Simulation summary

## LaGaO<sub>3</sub>/Y<sub>0.5</sub>Bi<sub>0.5</sub>Al<sub>0.25</sub>Sc<sub>0.75</sub>O<sub>3</sub> heterojunction grown on Y<sub>0.5</sub>Bi<sub>0.5</sub>Al<sub>0.25</sub>Sc<sub>0.75</sub>O<sub>3</sub>(001)
a dielectric-dependent hybrid + SOC results
VBO (LaGaO<sub>3</sub> − Y<sub>0.5</sub>Bi<sub>0.5</sub>Al<sub>0.25</sub>Sc<sub>0.75</sub>O<sub>3</sub>): -1.125 eV
calculated band gap of LaGaO<sub>3</sub>: 5.700 eV
calculated band gap of Y<sub>0.5</sub>Bi<sub>0.5</sub>Al<sub>0.25</sub>Sc<sub>0.75</sub>O<sub>3</sub>: 4.065 eV

## PbHfO<sub>3</sub>/Ba<sub>0.5</sub>Pb<sub>0.5</sub>SnO<sub>3</sub> heterojunction grown on PbHfO<sub>3</sub>(001)
a dielectric-dependent hybrid + SOC results
VBO (PbHfO<sub>3</sub> − Ba<sub>0.5</sub>Pb<sub>0.5</sub>SnO<sub>3</sub>): 0.869 eV
calculated band gap of PbHfO<sub>3</sub>: 3.484 eV
calculated band gap of Ba<sub>0.5</sub>Pb<sub>0.5</sub>SnO<sub>3</sub>: 3.017 eV

## Ba<sub>0.5</sub>Sr<sub>0.5</sub>HfO<sub>3</sub>/Ca<sub>0.5</sub>Pb<sub>0.5</sub>SnO<sub>3</sub> heterojunction grown on PrScO<sub>3</sub>(001)
a dielectric-dependent hybrid + SOC results
VBO (Ba<sub>0.5</sub>Sr<sub>0.5</sub>HfO<sub>3</sub> − Ca<sub>0.5</sub>Pb<sub>0.5</sub>SnO<sub>3</sub>): -1.139 eV
calculated band gap of Ba<sub>0.5</sub>Sr<sub>0.5</sub>HfO<sub>3</sub>: 6.011 eV
calculated band gap of Ca<sub>0.5</sub>Pb<sub>0.5</sub>SnO<sub>3</sub>: 3.302 eV

## β-Al<sub>0.5</sub>Ga<sub>1.5</sub>O<sub>3</sub>/β-Al<sub>1.25</sub>Ga<sub>0.75</sub>O<sub>3</sub> heterojunction grown on β-Al<sub>0.25</sub>Ga<sub>1.75</sub>O<sub>3</sub>(−201)
a dielectric-dependent hybrid + SOC results
remark: this method failed a lab check: barrier for holes
VBO (β-Al<sub>0.5</sub>Ga<sub>1.5</sub>O<sub>3</sub> − β-Al<sub>1.25</sub>Ga<sub>0.75</sub>O<sub>3</sub>): 0.248 eV